Computed values

- clean Ru(0001), C atom (bonded to 3 H and C; one of 3 alike) of intact adsorbed tBuCOOH, adsorbed at a surface density of 0.99 × 10¹⁴ per cm²: PBEsol ΔSCF on r²SCAN+rVV10 geometries (remark: not checked against measurements; the hole is probably overscreened in this small cell; a charge-transfer final state, so the main line may lie higher) core-level C 1s binding-energy shift (relative to C bonded to 3 H and C in gaseous tBuCOOH, after adding the adsorbate-free surface's work function) -0.03 eV
- solid Mo(C4H6)(C5H5)(allyl) (C4H6 has SMILES C=CC=C), molecular crystal, space group P21/c, Z = 4 in the primitive cell: r²SCAN-D4//rev-vdW-DF2 (remark: the same calculation in rev-vdW-DF2 missed its lab check on differences between like compounds) static sublimation energy (no vibrations) 93.2 kJ/mol, sublimation enthalpy at 298 K (estimated as the static energy minus 2RT) 88.2 kJ/mol, D4 dispersion part of the static sublimation energy 57.3 kJ/mol
- C_N substitutional defect at the 180° DW on (21-30) in wz-AlN, charge state -1, one defect per 83 Å² of an IDB* kinked every 2½ cells, wall step displacing the kinks, +4% biaxial strain perpendicular to the polarization: LDA on r²SCAN+rVV10 geometries (remark: not checked against measurements) barrier for the same area of wall without the defect 0.598 eV
- Si-terminated NbSi<sub>2</sub>(10-12) with subsurface interstitial O, most stable subsurface site at depths of 2.15 to 4.3 Å, 1.0 O per nm²: rev-vdW-DF2 vibrational frequency of O in the fixed host (lowest of three modes) 259 cm⁻¹, vibrational frequency of O in the fixed host (middle of three modes) 304 cm⁻¹, vibrational frequency of O in the fixed host (highest of three modes) 610 cm⁻¹
- bare Mo(110) versus amorphous Si3N4 with 4.3 NH2 and 4.3 NH per nm², initial uptake of MoCl5 after the inhibitor acetylacetone (enol) (100 Pa; a full layer wherever it stays), precursor at 10 Pa: transition-state theory on r²SCAN+rVV10 (no better than guessing on published processes) (remark: this method missed its lab check on sticking probabilities; first steps on ideal surfaces, not a film's selectivity; one patch of a glass that a learned potential made; the slab has a lower form; this approach missed its lab check on selectivity; uptake on Mo(110) is rough; uptake on Si3N4 may be too high) log10 of the uptake rate on Mo(110) over that on Si3N4 (250 °C) 0.0
- the aqueous oxidation of the Si-Si bond of Si(SiH3)2(OH)-SiH3 (a cluster model of silicon) by HO2⁻, 1 further explicit water, etchant at 1 mol/L, an alternative to the lowest path found, multistep oxidation: r²SCAN-D4/SMD//B3LYP-D4 (remark: this method missed its lab check; the vibrations don't confirm a saddle; with so few waters the separated reactants lie too high, so the etchant seems too reactive) Gibbs energy barrier at 25 °C (largest rise from the reactants or any minimum reached first) 39.1 kJ/mol
- amorphous multicomponent oxide with In, Ga and Zn cations in a mole ratio of 10:1:1, O atom (bonded to 2 In, 1 Ga and 1 Zn at 1.89 to 2.26 Å), pristine structure from quench run 2: DFT (r2SCAN) (remark: such values missed their lab check; a learned potential made the glass) quadrupole coupling C_Q of ¹⁷O 2.25 MHz, field-gradient asymmetry η 0.54
- TaI5 adsorbed on Al-terminated Al3Ta(110): rev-vdW-DF2 (remark: some starts fell apart, so it may be short-lived) zero-point energy change on adsorption 0.01 eV, net Bader charge on the adsorbate -1.90 e, work function change on adsorption (one adsorbate per 1.4 nm²) 0.94 eV, highest harmonic wavenumber of the adsorbate 135 cm-1
- Cl-doped SnO<sub>2</sub> (P42/mnm, 3.12% of O sites substituted, 1.7×10²¹ cm⁻³), periodic array of neutral dopants, at the undoped r2SCAN lattice, site symmetry mm2: DFT (r2SCAN) (remark: the same calculation in HSE06 missed its lab check; another form is close in energy, and other methods may prefer it) change from spin-orbit coupling in the optical effective mass (undoped host with as many electrons in rigid bands) 0.0 %
- Si(100)-(2×1), with one H on each dimer atom, etch step (*Si)2(*SiH)SiH + HF(g) → (*Si)2SiHF + *SiH2 (HF breaking the Si-Si dimer bond), 1.18 nm² cell: r²SCAN+rVV10 zero-point correction to the activation barrier (from the adsorbed state) -0.08 eV, zero-point correction to the transition-state energy (relative to the separated reactants) -0.03 eV, zero-point correction to the adsorption energy before reaction 0.05 eV, zero-point correction to the reaction energy (from the separated reactants to the product) 0.03 eV
- cleavage of the Si–O bond in Si(OSiH<sub>3</sub>)<sub>2</sub>(CH<sub>3</sub>)-OSiH<sub>3</sub>, a molecular model of low-k organosilicate glass, by the NH<sub>2</sub>O⁻ ion in water, 3 extra explicit H2O, [etchant] = 1 M, associative pathway: PBE0-D3(BJ)/SMD//B3LYP-D4 (remark: this method missed its lab check; the change with temperature is unreliable) log10 of the Eyring rate per bond in s⁻¹ (80 °C, 1 mol/L of etchant) 2.8
- tetragonal molybdenum disilicide in No. 139, substitutional vanadium on the Si site: RPBE + defect scattering theory (remark: not checked against measurements; only the initial slope, as a whole at.% may add far less; may not be converged with the cell's size) residual resistivity in the dilute limit (averaged over directions) 36.4 μΩ cm per at.%